According to r²SCAN+rVV10, a neutral Cu vacancy in H6Cu3NiO6Cl2 (R-3m) (36-atom cell) has a total magnetic moment per cell of 7 μ_B and a maximum atom-resolved spin moment of 0.973 μ_B.

According to PET-OMat-S (machine-learned potential), In substituting for Hg in HgF2 (Fm-3m) (1 in 16) has a ΔE$_{sub}$ of -3.8 eV.

At the DD-r²SCANH level, alpha-sodium aluminum fluoride shows a calculated widest band gap in the vicinity of the Fermi level of 13.74 eV and a calculated E$_{LUMO}$ − E$_{HOMO}$ of 13.74 eV.

At the r²SCAN+SOC level, a Ge-for-Ga substitution (Ge$_\text{Ga}$) in ordered Nb$_2$In$_{0.5}$Ga$_{0.5}$B (P$\bar{6}$m2) (1 in 4) shows a density of electronic states g(E) within roughly 0.4 eV on either side of the Fermi level of 0.330 states/eV per atom.